DFT results

formula & symmetry & case & theory & remark & ΔE$_{sub}$ [eV] \\
\hline
Ga$_2$TiHf & P4/mmm & Sc$_{Hf}$, 1/8 substitution & GGA-PBEsol & - & -0.2 \\
manganese aluminum boride MAB phase & - & W$_{Mn}$, 1/10 substitution & r²SCAN & doubtful: it includes the strain energy of another functional's geometry & 0.6 \\
TiZr$_2$GeO$_8$ & P2 & Al$_{Ge}$, 1/4 substitution & HSE & - & -1.2 \\
RhLaAsO & P4/nmm & Pb$_{As}$, 1/8 substitution & SevenNet-0 (machine-learned potential) & - & 1.7 \\
Ca2Al2O5 & Ima2 & Ge substituting for Al (4-fold site), 1 in 8 & r2SCAN+D3(BJ)-ATM & - & 5.4 \\
Ga$_4$In$_3$P$_3$As$_4$ & Cm & Se$_{P}$ (site 2 of 3), 1/9 substitution & LDA & doubtful: it includes the strain energy of another functional's geometry & 0.1 \\
CuAg$_2$AsS$_4$ & I$\bar{4}$ & Au$_{Ag}$ (site 1 of 2), 1/8 substitution & optB88-vdW & doubtful: it includes the strain energy of another functional's geometry & 0.6 \\
In$_2$SrBa$_2$As$_4$ & P$\bar{1}$ & Ge$_{As}$ (3-fold site), 1/16 substitution & HSE & - & 1.4 \\
SnInAu & P6$_3$mc & Zn$_{Au}$, 1/8 substitution & r2SCAN+SOC & - & 0.6 \\
Al$_2$Ca$_3$Si$_2$ & C2/m & In$_{Al}$, 1/10 substitution & GAM & doubtful: it includes the strain energy of another functional's geometry & -0.2 \\
delta-Sb$_2$Te & - & Nb$_{Sb}$ (site 3 of 3), 1/24 substitution & rVV10 & - & 2.3 \\
HgLiFrSe$_2$ & I$\bar{4}$m2 & Bi$_{Se}$, 1/10 substitution & r2SCAN+D3(BJ)-ATM & - & 2.2 \\
A15 Nb3Al & Pm-3n & Sc substituting for Nb, 1 in 24 & MACE-MPA-0 (machine-learned potential) & - & 0.1 \\
stannite-type copper zinc germanium sulfide & - & B$_{Ge}$, 1/4 substitution & r²SCAN & - & 0.4 \\
Ge (germanium) & P$\bar{3}$m1 & Ta$_{Ge}$, 1/36 substitution & AM05 & doubtful: it includes the strain energy of another functional's geometry & 3.1 \\
MoWTa$_2$Se$_8$ & P3m1 & P$_{Se}$ (site 1 of 8), 1/24 substitution & rVV10 & - & 1.2 \\
CdZn5S3Se3 & Cm, No. 8 & B substituting for Zn (site 3 of 5), 1 in 15 & PET-OMAD-S (machine-learned potential) & - & 2.2 \\
zincblende zinc sulfide & F$\bar{4}$3m & Ta$_{Zn}$, 1/27 substitution & BEEF-vdW & doubtful: it includes the strain energy of another functional's geometry & 3.5 \\
Zn$_2$CdMg$_2$O$_5$ & I$\bar{4}$m2 & Y$_{Mg}$, 1/10 substitution & r2SCAN+D3(BJ) & doubtful: it includes the strain energy of another functional's geometry & -1.2 \\
Ag$_3$Pt & I4/mmm & Au$_{Ag}$ (site 1 of 2), 1/24 substitution & PET-OMat-S (machine-learned potential) & - & -0.1 \\
Mg2CdTe3 & Cc & I substituting for Te (site 1 of 3), 1 in 18 & r²SCAN & doubtful & 1.4 \\
ZnGeSn2O6 & R3 & In substituting for Ge, 1 in 4 & PET-MAD-S 1.6 (machine-learned potential) & - & -2.7 \\
AlCo$_4$Nb & F$\bar{4}$3m & Cd$_{Al}$, 1/4 substitution & PET-OMat-S (machine-learned potential) & - & 1.4 \\
CuCa$_4$ & Pm$\bar{3}$m & Pd$_{Cu}$, 1/8 substitution & optB88-vdW & doubtful & -1.4 \\